DFT results

[DFT-r2SCAN] (10-1) NbMoO4 surface (#2): surface energy = 1.62 J/m2
[DFT-r2SCAN] NiPd4Pt8Al (Amm2), (001) surface: surface energy = 1.83 J/m2
[r2SCAN+rVV10] (010) Sr3As4 surface (#43): surface energy = 0.68 J/m2
[r2SCAN+rVV10] (110) Sr3HfO5 surface (#127): surface energy = 1.18 J/m2
[DFT-r2SCAN] (10-1) Mg5Zn14AlO(OH)20F19 surface (#1): surface energy = 0.73 J/m2
[DFT-r2SCAN] (10-1) Ca3Dy2O6 surface (#12): surface energy = 0.81 J/m2
[DFT-r2SCAN] Zr3Sn (Pm-3m), (100) surface: surface energy = 1.56 J/m2
[DFT-r2SCAN] (310) In3TaTe4 surface (#217): surface energy = 0.12 J/m2
[DFT-r2SCAN] (20-25) Ca2MgMoO6 surface (#146): surface energy = 1.34 J/m2
[DFT-r2SCAN] (010) Cu7TiTa7TcN16 surface (#12): surface energy = 1.20 J/m2
[r2SCAN+rVV10] (110) Sr2In2S3 surface (#199): surface energy = 0.59 J/m2
[DFT-r2SCAN] BaNi2P4 (Cccm), (001) surface, no spin: surface energy = 0.63 J/m2
[r2SCAN+rVV10] (0001) CsAcO2 surface (#166) (remark: may be polar): surface energy = 1.34 J/m2
[r2SCAN+rVV10] (001) Na2LaInPb4 surface (#139): surface energy = 0.54 J/m2
[r2SCAN+rVV10] (10-10) Ba2CaH6 surface (#164) (remark: perhaps lowered by a distortion): surface energy = 0.57 J/m2
[DFT-r2SCAN] KSi3As3 (Pbam), (010) surface: surface energy = 0.31 J/m2
[DFT-r2SCAN] Th3Si4 (Immm), (001) surface: surface energy = 1.15 J/m2
[DFT-r2SCAN] BeGeAs2 (P41212), (001) surface: surface energy = 0.70 J/m2
[DFT-r2SCAN] LiNi5Sn3 (Cmcm), (201) surface, no spin (remark: perhaps lowered by a distortion): surface energy = 0.98 J/m2
[DFT-r2SCAN] (113) CsLaTe4 surface (#125): surface energy = 0.34 J/m2
[DFT-r2SCAN] (0001) Sc2Co3Ge surface (#194): surface energy = 1.74 J/m2
[DFT-r2SCAN] (10-13) Zr2Co3Al surface (#194): surface energy = 2.10 J/m2
[DFT-r2SCAN] (101) La6Rh5 surface (#58): surface energy = 0.98 J/m2
[DFT-r2SCAN] (001) yttrium metaborate surface (#15): surface energy = 0.39 J/m2